{"compound": "orthorhombic CsRbPdH2", "space_group": "Cmcm, No. 63", "method": "LDA", "V/N [Å³/atom]": 22.6}